DFT results

Ni$_{3}$Si [No. 221], (111) slab, 10.0 Å thick film by GGA-PBEsol => calculated VBM–CBM gap 0.00 eV; vs experimental value: bulk Ni3Si (Pm-3m): band gap = 0 eV (metallic, no gap)
W$_{3}$AlMo$_{2}$N$_{6}$ [No. 8] by GGA-PBE => calculated VBM–CBM gap 0.00 eV
AlNbO$_{4}$ [No. 65] by GLLB-SC => calculated VBM–CBM gap 3.61 eV
RuRhAl$_{2}$, (110) thin film, about 10 Å thick, with titanium in place of the outermost aluminum by WC => calculated VBM–CBM gap 0.00 eV
Zn2SeTe [P3m1] by GGA-PBEsol => calculated VBM–CBM gap 0.45 eV; vs experimental value: ZnSe0.5Te0.5 (alloy, F-43m): band gap = 2.3 eV
TaAs [No. 109], (100) slab, 3.5 Å thick film by HSE06 hybrid DFT => calculated VBM–CBM gap 0.50 eV
SnTe$_{5}$, 2D sheet by GGA-PBEsol => calculated VBM–CBM gap 0.00 eV
AgLiCl$_{2}$ [No. 166], (10$\bar{1}$0) slab, 5.4 Å thick film by HSE03 => calculated VBM–CBM gap 3.56 eV